First-principles data

According to DFT (LDA), LiZnSb in P63mc (+1.2% uniaxial strain along [010]) has a mean transverse strain of -0.327 %. At the DFT-PBE level, CoCu₅Sn₆ in P3̄m1, no. 164 (+1% uniaxial strain parallel to [11̄00]) shows a mean transverse strain of -0.350 %. At the DFT-PBE level, ZnO (+2% uniaxial strain parallel to [112̄0]) shows a mean transverse strain of -0.711 %. At the DFT-PBEsol level, alpha-cristobalite SiO₂ in P4₁2₁2, no. 92 (-1% uniaxial strain parallel to [110]) shows a mean transverse strain of -0.080 %. According to DFT-PBE, BaZrS₂ in R3̄m, no. 166 (+2.25% uniaxial strain parallel to [11̄00]) has a mean transverse strain of -0.732 %. According to DFT-PBE, PdAg₃ in I4/mmm, no. 139 (-1.5% uniaxial strain parallel to [001]) has a mean transverse strain of 0.683 %. At the DFT-PBE level, Hf3TiW8 in R3m (+1.6% uniaxial strain along [0001]) shows a mean transverse strain of -0.458 %. According to DFT-PBEsol, 27R-SiC in R3m (-1.6% uniaxial strain along [11-20]) has a mean transverse strain of 0.240 %. At the DFT-PBEsol level, YLuO3 in R3c (+1.5% uniaxial strain along [11-20]) shows a mean transverse strain of -0.516 %. At the PBE+D3(BJ) level, BiVS₄ in P6̄m2, no. 187 (-2.4% uniaxial strain parallel to [11̄00]) shows a mean transverse strain of 1.100 %. According to DFT-PBE, ScInN₂ in R3̄m, no. 166 (+1.2% uniaxial strain parallel to [11̄00]) has a mean transverse strain of -0.271 %. According to DFT-PBE, zhangpeishanite (BaFCl) (+0.5% uniaxial strain parallel to [110]) has a mean transverse strain of -0.154 %.